{"compound": "Ga3V2Ti", "space_group": "Cmmm", "method": "DFT-r2SCAN", "cell length a [Å]": 3.789, "cell length b [Å]": 11.31, "c [Å]": 3.994, "ρ [g/cm³]": 6.967, "average distance from each atom to its closest neighbor [Å]": 2.642}